Formula & Symmetry & Theory & Result \\
\hline
Sc11Ni4Cu9 & Cmmm & DFT (r2SCAN) & Sc 3d orbital occupancy per atom 2.0; barycentre of the filled part of the Sc 3d band referenced to the Fermi energy -1.98 eV; Ni 3d orbital occupancy per atom 8.9; barycentre of the filled part of the Ni 3d band referenced to the Fermi energy -2.19 eV; Cu 3d orbital occupancy per atom 9.7; barycentre of the filled part of the Cu 3d band referenced to the Fermi energy -3.24 eV \\
MgNi$_3$B & No. 221 & DFT (r2SCAN) & Ni 3d orbital occupancy per atom 8.9; barycentre of the filled part of the Ni 3d band referenced to the Fermi energy -2.24 eV; B 2p orbital occupancy per atom 3.0; barycentre of the filled part of the B 2p band referenced to the Fermi energy -4.79 eV \\
Ca2Au5Si3 & Cmc21 & DFT (r2SCAN) & Au 5d orbital occupancy per atom 9.7; barycentre of the filled part of the Au 5d band referenced to the Fermi energy -5.13 eV; Si 3p orbital occupancy per atom 3.4; barycentre of the filled part of the Si 3p band referenced to the Fermi energy -3.47 eV \\
TlIrH2Cl8 & P-1 & r2SCAN+rVV10 & Tl 6s orbital occupancy per atom 1.2; Tl 6s-band center vs. VBM (occupied states) -6.50 eV; Tl 6p orbital occupancy per atom 1.2; Ir 5d orbital occupancy per atom 7.4; Ir 5d-band center vs. VBM (occupied states) -2.61 eV; H 1s orbital occupancy per atom 0.5 \\
BaGa2UCl8 & No. 47 & r2SCAN+rVV10 & Ba 5p orbital occupancy per atom 6.0; Ba 5p-band center vs. VBM (occupied states) -11.92 eV; Ga 4s orbital occupancy per atom 1.9; Ga 4s-band center vs. VBM (occupied states) -2.80 eV; Ga 4p orbital occupancy per atom 0.8; U 6d orbital occupancy per atom 2.0 \\
Ba$_3$Ti$_2$TaO$_9$ & No. 164 & r2SCAN+U & Ba 5p orbital occupancy per atom 5.9; barycentre of the filled part of the Ba 5p band referenced to the Fermi energy -13.16 eV; Ti 3d orbital occupancy per atom 2.0; barycentre of the filled part of the Ti 3d band referenced to the Fermi energy -4.83 eV; Ta 5d orbital occupancy per atom 2.4; barycentre of the filled part of the Ta 5d band referenced to the Fermi energy -6.31 eV \\
Ba$_2$Pd$_4$PtSn$_3$ & No. 115 & DFT (r2SCAN) & Sn 5s orbital occupancy per atom 1.5; barycentre of the filled part of the Sn 5s band referenced to the Fermi energy -7.42 eV; Sn 5p orbital occupancy per atom 2.9; barycentre of the filled part of the Sn 5p band referenced to the Fermi energy -2.68 eV \\
Na$_6$Pb$_3$P$_4$S$_{16}$ & No. 160 & DFT (r2SCAN) & Pb 6s orbital occupancy per atom 1.9; Pb 6s-band center vs. VBM (occupied states) -6.66 eV; Pb 6p orbital occupancy per atom 1.5; P 3p orbital occupancy per atom 2.8; S 3p orbital occupancy per atom 4.7; S 3p-band center vs. VBM (occupied states) -2.10 eV \\
Rb$_2$Zn$_2$Te$_3$ & No. 12 & r2SCAN+rVV10 & Te 5p orbital occupancy per atom 5.1; Te 5p-band center vs. VBM (occupied states) -2.38 eV \\
MgCoRhGe & No. 216 & DFT (r2SCAN) & Ge 4p orbital occupancy per atom 3.3; barycentre of the filled part of the Ge 4p band referenced to the Fermi energy -4.39 eV \\
AsP & No. 156 & r2SCAN+rVV10 & As 4s orbital occupancy per atom 1.8; barycentre of the filled part of the As 4s band referenced to the Fermi energy -11.30 eV; As 4p orbital occupancy per atom 3.1; barycentre of the filled part of the As 4p band referenced to the Fermi energy -4.67 eV; P 3p orbital occupancy per atom 3.3; barycentre of the filled part of the P 3p band referenced to the Fermi energy -4.34 eV \\
BiMo$_2$F$_{11}$ & No. 72 & r2SCAN+U & Bi 6s orbital occupancy per atom 1.9; Bi 6s-band center vs. VBM (occupied states) -8.05 eV; Bi 6p orbital occupancy per atom 0.8; Bi 6p-band center vs. VBM (occupied states) -5.76 eV; Mo 4d orbital occupancy per atom 3.4; Mo 4d-band center vs. VBM (occupied states) -3.83 eV \\
Mg2TiCo5B2 & P4/mbm & DFT (r2SCAN) & Ti 3d orbital occupancy per atom 3.0; barycentre of the filled part of the Ti 3d band referenced to the Fermi energy -2.17 eV; Co 3d orbital occupancy per atom 8.0; barycentre of the filled part of the Co 3d band referenced to the Fermi energy -1.78 eV; B 2p orbital occupancy per atom 2.8; barycentre of the filled part of the B 2p band referenced to the Fermi energy -4.23 eV \\
Ca$_3$NiP$_2$ & No. 62 & DFT (r2SCAN) & Ni 3d orbital occupancy per atom 9.1; barycentre of the filled part of the Ni 3d band referenced to the Fermi energy -1.70 eV; P 3p orbital occupancy per atom 4.8; barycentre of the filled part of the P 3p band referenced to the Fermi energy -3.06 eV \\
Sc2Co5P3 & Cmc21 & DFT (r2SCAN) & Sc 3d orbital occupancy per atom 2.1; barycentre of the filled part of the Sc 3d band referenced to the Fermi energy -2.76 eV; Co 3d orbital occupancy per atom 7.9; barycentre of the filled part of the Co 3d band referenced to the Fermi energy -2.08 eV; P 3p orbital occupancy per atom 3.8; barycentre of the filled part of the P 3p band referenced to the Fermi energy -5.14 eV \\
C$_{20}$H$_{10}$F$_8$O$_4$ & No. 2 & r2SCAN+rVV10 & C 2p orbital occupancy per atom 2.5; C 2p-band center vs. VBM (occupied states) -5.33 eV; H 1s orbital occupancy per atom 0.7; H 1s-band center vs. VBM (occupied states) -5.62 eV; O 2p orbital occupancy per atom 4.4; O 2p-band center vs. VBM (occupied states) -3.72 eV \\